Calculated properties

Formula; Theory; Remark; Result
CH3OH/Ru(0001); rev-vdW-DF2; -; "zero-point energy change on adsorption (ΔZPE) 0.04 eV; total net Bader charge summed over the adsorbate atoms 0.02 e; ΔWF on adsorption, 1.02 nm² per adsorbate -0.78 eV; wavenumber of the stiffest harmonic adsorbate mode 3521 cm⁻¹"
AlH2I/Mo(110); rev-vdW-DF2; a bond is so stretched that an adsorbate may be little more than its pieces; "zero-point energy change on adsorption (ΔZPE) 0.03 eV; total net Bader charge summed over the adsorbate atoms -0.35 e; ΔWF on adsorption, 1.12 nm² per adsorbate -0.13 eV; wavenumber of the stiffest harmonic adsorbate mode 1862 cm⁻¹"
PF3 adsorbed on Co/Si-terminated CoSi(100); rev-vdW-DF2; -; "zero-point energy change on adsorption (ΔZPE) 0.05 eV; total net Bader charge summed over the adsorbate atoms -0.08 e; ΔWF on adsorption, 1.17 nm² per adsorbate 0.27 eV; wavenumber of the stiffest harmonic adsorbate mode 813 cm⁻¹"
SiCl(CH3)3 adsorbed on Ir(111); rev-vdW-DF2; -; "zero-point energy change on adsorption (ΔZPE) 0 eV; total net Bader charge summed over the adsorbate atoms 0.10 e; ΔWF on adsorption, 1.03 nm² per adsorbate -1.32 eV; wavenumber of the stiffest harmonic adsorbate mode 3034 cm⁻¹"
HCN adspecies on the Al termination of CuAl2(001) (theta phase); rev-vdW-DF2; the surface itself rearranges; "zero-point energy change on adsorption (ΔZPE) 0.05 eV; total net Bader charge summed over the adsorbate atoms -2.64 e; ΔWF on adsorption, 1.46 nm² per adsorbate 0.09 eV; wavenumber of the stiffest harmonic adsorbate mode 2906 cm⁻¹"
adsorbed CH3CH2CH2CH3 on Ni–Si-terminated NiSi(010) (lattice constants ordered b < a < c); rev-vdW-DF2; -; "zero-point energy change on adsorption (ΔZPE) -0.01 eV; total net Bader charge summed over the adsorbate atoms -0.04 e; ΔWF on adsorption, 1.16 nm² per adsorbate -0.28 eV; wavenumber of the stiffest harmonic adsorbate mode 3006 cm⁻¹"